{"formula": "monoclinic GeSi4C", "sg": "Cm, monoclinic", "xc": "PET-MAD-S 1.6 (machine-learned potential)", "cell volume per atom [Å³/atom]": 17}